optB88-vdW//rev-vdW-DF2 gives the reaction Ru(CH3NC(CH3)NCH2)(Me-amd)* → Ru(Me-amd)* + CH3NC(CH3)NCH2* on Ru(10-11) (Me-amd: N,N'-dimethylacetamidinate) (remark: this method puts whole depositions too far uphill) a reaction energy (each species adsorbed separately) of 0.03 eV.
rev-vdW-DF2//r2SCAN+rVV10 gives the reaction [C11H19O2]* + Ru(tmm)(CO)3 → [C11H19O2]Ru(tmm)(CO)2* + CO (Ru(tmm)(CO)3 = tricarbonyl(trimethylenemethane)ruthenium) at a full inhibitor layer of 2,2,6,6-tetramethyl-3,5-heptanedione (enol) (bound by Hthd + NH2* → C11H19O2* + NH3; 1.7 per nm²) on amorphous Si3N4 surface with 4.3 NH2 nm⁻² and 4.3 NH nm⁻² (1.16 nm² cell) (remark: not checked against measurements; its edge-sharing tetrahedra may be unusually reactive; one patch of a glass that a learned potential made; the slab has a lower form) a reaction energy (from the separated reactants to the adsorbed products) of 1.68 eV and a reaction energy (from the separated reactants to the separated products) of 1.68 eV.
r2SCAN+rVV10 gives the reaction GaCl2* + F* + HCl(g) → GaCl3* + HF(g) at a top Ga atom (originally bonded to 3 F and 2 O) on β-Ga2O3(010) slab with a fluorinated surface holding 11.6 F per nm² (1.37 nm² cell) (remark: not checked against measurements; a state may be metastable; the surface is metastable, as it has a lower form) a reaction energy of the ligand's uptake of 0.60 eV.
r2SCAN+rVV10 predicts that an inhibitor layer of pentanenitrile (bound by BuCN + H* → C5H10N*) on OH-terminated amorphous HfO2 (6.7 OH nm⁻²) (1.19 nm² cell) (remark: this method missed its lab check on layers' densities and losses; one patch of a glass that a learned potential made; this layer may not form) has a reaction energy per added molecule (from 0 to 0.8 per nm²) of -1.43 eV, a reaction energy per added molecule (from 0.8 to 1.7 per nm²) of -1.63 eV, a reaction energy per added molecule (from 1.7 to 2.5 per nm²) of -1.29 eV, a reaction energy per added molecule (from 2.5 to 3.3 per nm²) of -1.31 eV and a reaction energy per added molecule (from 3.3 to 4.2 per nm²) of -0.86 eV.
r²SCAN predicts that interstitially incorporated In in amorphous Si2N2O (mean over cells' lowest sites) (remark: not checked against measurements; a learned potential made the glass; charge or spin leaves the guest in some cells; the guest binds to a flaw of the glass in some cells) has a transition level above valence band (+1/0) of 2.42 eV.
RPBE at r2SCAN's lattice gives the complex formed by substitutional Se and interstitial O (Se_Si–O_i) in Si-I (charge 0, Cs symmetry, local vibrational mode: the highest of 2, an asymmetric Si-O-Si stretch) a harmonic wavenumber (64-site cell, one k-point) of 1060 cm-1.
transition-state theory on rev-vdW-DF2//r2SCAN+rVV10 predicts that the reaction Ru(tmm)(CO)3 → Ru(tmm)(CO)2* + CO* (Ru(tmm)(CO)3 = tricarbonyl(trimethylenemethane)ruthenium) at a full inhibitor layer of acetylacetone (enol) (bound by Hacac → C5H7O2* + H*; 2.6 per nm²), less one molecule per cell, on bare TiSi2(001) in the C54 phase (1.57 nm² cell, gas at 10 Pa) (remark: not checked against measurements; from a constrained structure, not a true saddle; the inhibitors move aside, over an unknown barrier; the slab has a lower form; with estimated vibrations) has a Arrhenius activation energy of the reaction from the adsorbed state (250 °C) of 0.21 eV, a log10 of the rate constant of the reaction from the adsorbed state in s⁻¹ (250 °C) of 11.1 and a log10 of the forward rate per site in s⁻¹, ignoring the reverse reaction (250 °C) of 4.2.
r²SCAN gives a C dangling bond (backed by three Si) near the interface of Al2O3 on 4H-SiC(0001) (1.0 Å into the 4H-SiC from interface 2, the C face, (000-1), of 4H-SiC against Al2O3, total charge 0, reaction: among the atoms of C• + H2, a step that breaks C-H and Al-H and forms C-H, Al-H and Al-H) (remark: one path at one site in one model; a more direct path may be much lower; an end point may not be fully relaxed; more than one step, with one saddle converged; the path dips below its start; only H's modes are counted; the same calculation in HSE06 missed its lab check) a zero-point correction to the forward barrier (with hydrogen) of -0.073 eV, a zero-point correction to the forward barrier (with deuterium) of -0.051 eV, a zero-point correction to the reverse barrier (with hydrogen) of -0.115 eV, a zero-point correction to the reverse barrier (with deuterium) of -0.081 eV, a zero-point correction to the reaction energy (with hydrogen) of 0.043 eV and a zero-point correction to the reaction energy (with deuterium) of 0.030 eV.
transition-state theory on r2SCAN+rVV10 predicts that the reaction O-H* + HfCl4 → O-HfCl3* + HCl at a full inhibitor layer of butylphosphonic acid (bound by BuPO3H2 + OH* → PC4H10O3* + H2O; 5.4 per nm²), less one molecule per cell, on amorphous Al2O3 with 7.2 OH per nm² (1.11 nm² cell, gas at 10 Pa) (remark: not checked against measurements; from a constrained structure, not a true saddle; one patch of a glass that a learned potential made; the products lie above the transition state; the reference layer relaxed to a lower form; the slab has a lower form; the top may be a constrained point on the way into the layer; with estimated vibrations) has a log10 of the net rate per site in s⁻¹, ignoring competing reactions (150 °C) of -0.5, a log10 of the net rate per site in s⁻¹, ignoring competing reactions (250 °C) of -0.1 and a log10 of the net rate per site in s⁻¹, ignoring competing reactions (350 °C) of 0.1.
transition-state theory on HSE06-D3(BJ)//r2SCAN+rVV10 gives the reaction O-SiH(NMe2)2* + H2O2 → O-Si(NMe2)2(OH)* + H2O (oxidant's insertion; following O-H* + SiH(NMe2)3 → O-SiH(NMe2)2* + HNMe2; the grafted Si is bonded to one O of the surface) on α-cristobalite SiO2(101) with 4.9 single silanols per nm² (1.63 nm² cell) (remark: not checked against measurements) a log10 of the rate constant of crossing the barrier in s⁻¹ (from the adsorbed state, 300 °C) of 2.9 and a log10 of the rate constant of crossing the barrier in s⁻¹ (from the adsorbed state, 400 °C) of 4.5.
PBEsol gives Ti-doped t-ZrO2 (P42/nmc, 12.5% Ti on cation sites) (clamped to the polar phase's (001) plane at -2% biaxial strain, in its own lowest orientation, one quasi-random Zr28Ti4O64 cell) (remark: the same calculation in r2SCAN+rVV10 missed its lab check) a mean static permittivity (at fixed strain) of 51.0, a static permittivity normal to the film (at fixed strain, with its fourfold axis in the film's plane) of 74.7, a lowest principal static permittivity (at fixed strain) of 20.7, a middle principal static permittivity (at fixed strain) of 55.8 and a highest principal static permittivity (at fixed strain) of 76.4.
r2SCAN+rVV10 gives the reaction Si-CH3 + H2 → Si-H + CH4 of one molecule with one Si-CH3 bond in organosilicate glass (SiCOH) with CH3/Si = 1 (Si22C22O33H66 model) (at one 1.85 Å bond picked as typical, with the attacked Si bonded to 3 O and 1 C, and the leaving C to 3 H and 1 Si at angles of 110°, 111° and 112° to the bond, in the product) (remark: the glass is a bond-switching model) a distance from the attacked Si to the molecule's attacking H of 1.48 Å.
rev-vdW-DF2 + harmonic transition-state theory predicts that near-surface diffusion of C away from the bulk in Ni/Si-terminated NiSi(111) (axes b < a < c, 1.3 C atoms/nm², from its most stable site up to 2.15 Å deep to that on the surface) (remark: not checked against measurements; a host atom moved far off its site; the saddle leads to a state with a displaced host atom) has a log10 of the rate constant in s⁻¹ (200 °C) of 5.2, a log10 of the rate constant in s⁻¹ (300 °C) of 6.6 and a log10 of the rate constant in s⁻¹ (400 °C) of 7.5.
LDA predicts that Dy-substituted polar orthorhombic ZrO2 with Dy on 6.25% of cation sites and 1.56% of the O sites vacant to compensate it (stress-free, one quasi-random Zr30Dy2O63 cell, uniform polarization reversal with oxygen crossing the cation planes, through Pbcm) (remark: the same calculation in r2SCAN+rVV10 missed its lab check; real films switch at far lower fields) has an intrinsic coercive field from the path's steepest slope (forward) of 16.0 MV/cm and an intrinsic coercive field from the path's steepest slope (backward) of 14.7 MV/cm.
BEEF-vdW on rescaled rev-vdW-DF2 geometries gives a substitutional Ga impurity at a lattice site 4.6 Å beneath the (111) surface of Pt (remark: the same calculation in rev-vdW-DF2 missed its lab check on pure metals) a substitution energy (Ga taken from gaseous GaH3 minus 3/2 H2, Pt returned to solid Pt) of -3.05 eV.
optB88-vdW//rev-vdW-DF2 gives the reaction CHCHCHCHCHO* + O* → CHCHCCHCHO* + OH* on the Cu(111) surface (remark: not checked against measurements) a reaction energy (each species adsorbed separately) of -0.10 eV.